Simulation summary

wurtzite ZnO [P6₃mc], silver substitutional on zinc paired with a silicon substitutional on zinc, charge +2, spin 1/2, about C1 symmetry
functional: r²SCAN on HSE06 geometries
total net spin on silver atoms: 0.34 electrons
total net spin on oxygen atoms: 0.59 electrons
total net spin on silicon atoms: 0.00 electrons
total net spin on zinc atoms: 0.06 electrons